Simulation summary

## HfZrO4 in Pc, Sc on Hf's site next to Y on Zr's site, polar orthorhombic phase, Hf and Zr in alternate (001) planes, charge -1, spin 1/2, about C1 symmetry, nucleus: Zr with 7 O at 1.99 to 2.27 Å, 3.13 Å from the atom with the most spin
PBEsol on HSE06 geometries results
remark: this charge is never the stable one; the isotropic part is numerically unsure by about 3 MHz; the isotropic part lacks core polarization
⁹¹Zr Fermi contact term A_iso: 1.95 MHz

## monoclinic ZrO2, niobium–yttrium complex (Nb(Zr)–Y(Zr)), charge +1, spin 1/2, about C1 symmetry, nucleus: Zr with 7 O at 2.07 to 2.19 Å, 2.19 Å from the atom with the most spin
PBEsol on HSE06 geometries results
remark: the isotropic part is numerically unsure by about 3 MHz; the isotropic part lacks core polarization
⁹¹Zr Fermi contact term A_iso: 6.54 MHz